First-principles data

Within DFT-HSE06, half-Heusler LuNiBi [F-43m] is found to have a net moment of 0.00 μB per atom. Within r2SCAN+U, iron gallium fluoride (FeGaF6) [R-3] is found to have an energy of formation of -2.77 eV per atom. Within r2SCAN+rVV10, Ra2AgSb [Fm-3m] is found to have a computed band gap of 0.58 eV. ScRuAs [P-62m] was studied in r2SCAN+rVV10, where its bulk modulus equals 173 GPa.